Simulation summary

[r2SCAN+rVV10] α-cristobalite SiO2(101) slab with single (Q3) silanols at a coverage of 4.9 nm⁻², O atom (in C10H10O3Sc; bonded to 2 O) of the adsorbed product of the step O-Sc(C5H5)2* + O3 → O-Sc(C5H5)(C5H5O3)* (earlier: ScCp3 binds at O-H and loses Cp as CpH), coverage 0.61 per nm² (remark: the product may have lower forms): smallest bonded O–O distance = 1.43 Å, longest O-O bond distance = 1.47 Å, vertical position with respect to the top non-H surface atom prior to adsorption = 1.2 Å